Calculated properties

* VPd2Au [R3m], (11-20) surface, 5.5 Å film: DFT-PBEsol work function 4.69 eV
* AlB2-type yttrium disilicide(10-11) slab, slab thickness = 10.4 Å: HISS work function 4.04 eV [experimental value: YSi2 (phase not stated): work function 3.2 eV (thermionic emission)]